## trigonal Zn<sub>3</sub>S<sub>2</sub>Se in P3m1, (11-20) face, d<sub>slab</sub> = 7.7 Å
r2SCAN results
ionization energy: 6.2 eV

## tetragonal Rb<sub>2</sub>TeBr<sub>6</sub> in I4/m, (101) face, d<sub>slab</sub> = 18.6 Å
LDA results
ionization energy: 6.3 eV